Calculated properties

formula, system, theory, remark, result
low-cristobalite SiO2(101) (NH2 coverage: 4.9 nm⁻²), "band of the Si-N stretch of NH2 bonded to Hf and Si (mixed with the motion of the slab's own bonds; one mode per cell) at the reacting site after the step N-H* + Hf(NEtMe)4 → N-Hf(NEtMe)3* + HNEtMe, computational cell 1.6 nm² in area", DFT (PBEsol), one of several forms of this termination; the product may have lower forms, mean length of the stretching bonds 1.760 Å
amorphous InGaZnO4 of low density (5.24 g/cm³), "O atom (bonded to 2 In and 1 Ga; 3.29 Å from the defect) at an O vacancy (charge 0; the missing O was bonded to 2 Ga and 1 Zn; nearest metals Zn at 1.4 Å, Ga at 1.7 Å, Ga at 2.8 Å, Ga at 3.6 Å and In at 3.7 Å)", r2SCAN meta-GGA, not checked against measurements; a learned potential made the glass; with the core hole its sign may differ, initial-state O 1s binding-energy shift (relative to its element's mean in the defect-free film) 0.14 eV; initial-state O 1s binding-energy shift (relative to the same atom without the defect) -0.17 eV